DFT results

r2SCAN+rVV10 shifted to the HSE06 gap predicts that ordered Ga$_{0.5}$Al$_{0.5}$Cl$_{2}$ (space group Pnna) has an energy at which direct absorption first reaches 1 per micrometre of 5.41 eV, a calculated absorption onset energy minus bandgap of 0.16 eV, an energy at which direct absorption first reaches 10 per micrometre of 5.42 eV, a linear absorption coefficient (direct transitions, 589 nm) of 0.00 per μm and a limiting efficiency of a 0.5-micrometre-thick solar cell based on the direct absorption spectrum of 0.0 %.
r2SCAN shifted to the HSE06 gap gives AgScF5 (space group Immm) an energy at which direct absorption first reaches 1 per micrometre of 3.02 eV, a calculated absorption onset energy minus bandgap of 0.16 eV, an energy at which direct absorption first reaches 10 per micrometre of 3.26 eV, a linear absorption coefficient (direct transitions, 589 nm) of 0.00 per μm and a limiting efficiency of a 0.5-micrometre-thick solar cell based on the direct absorption spectrum of 3.7 %.
r2SCAN+rVV10 shifted to the HSE06 gap gives C$_{6}$H$_{18}$Cl$_{4}$N$_{2}$Pd (space group P-1) an energy at which direct absorption first reaches 1 per micrometre of 2.87 eV, a calculated absorption onset energy minus bandgap of 0.03 eV, an energy at which direct absorption first reaches 10 per micrometre of 2.87 eV, a linear absorption coefficient (direct transitions, 589 nm) of 0.00 per μm and a limiting efficiency of a 0.5-micrometre-thick solar cell based on the direct absorption spectrum of 6.0 %.
r2SCAN+rVV10 shifted to the HSE06 gap predicts that BiICl2 (space group C2/m) has an energy at which direct absorption first reaches 1 per micrometre of 3.50 eV, a calculated absorption onset energy minus bandgap of 0.15 eV, an energy at which direct absorption first reaches 10 per micrometre of 3.81 eV, a linear absorption coefficient (direct transitions, 589 nm) of 0.00 per μm and a limiting efficiency of a 0.5-micrometre-thick solar cell based on the direct absorption spectrum of 1.3 %.
r2SCAN shifted to the HSE06 gap + spin-orbit coupling predicts that BiAlO$_{3}$ (space group R3m) has an energy at which direct absorption first reaches 1 per micrometre of 3.78 eV, a calculated absorption onset energy minus bandgap of 0.09 eV, an energy at which direct absorption first reaches 10 per micrometre of 4.11 eV, a linear absorption coefficient (direct transitions, 589 nm) of 0.00 per μm and a limiting efficiency of a 0.5-micrometre-thick solar cell based on the direct absorption spectrum of 0.3 %.
r2SCAN+U shifted to the HSE06 gap gives BaMgCrF$_{7}$ (space group P2$_{1}$/c) an energy at which direct absorption first reaches 1 per micrometre of 6.01 eV, a calculated absorption onset energy minus bandgap of 0.13 eV, an energy at which direct absorption first reaches 10 per micrometre of 8.64 eV, a linear absorption coefficient (direct transitions, 589 nm) of 0.00 per μm and a limiting efficiency of a 0.5-micrometre-thick solar cell based on the direct absorption spectrum of 0.0 %.
r2SCAN shifted to the HSE06 gap gives NaBe$_{2}$In$_{3}$F$_{8}$ (space group P-3m1) an energy at which direct absorption first reaches 1 per micrometre of 4.06 eV, a calculated absorption onset energy minus bandgap of 0.18 eV, an energy at which direct absorption first reaches 10 per micrometre of 4.20 eV, a linear absorption coefficient (direct transitions, 589 nm) of 0.00 per μm and a limiting efficiency of a 0.5-micrometre-thick solar cell based on the direct absorption spectrum of 0.0 %.
r2SCAN+rVV10 shifted to the HSE06 gap gives GdIrCl$_{6}$ (space group C2) an energy at which direct absorption first reaches 1 per micrometre of 3.82 eV, a calculated absorption onset energy minus bandgap of 0.27 eV, an energy at which direct absorption first reaches 10 per micrometre of 4.03 eV, a linear absorption coefficient (direct transitions, 589 nm) of 0.00 per μm and a limiting efficiency of a 0.5-micrometre-thick solar cell based on the direct absorption spectrum of 0.3 %.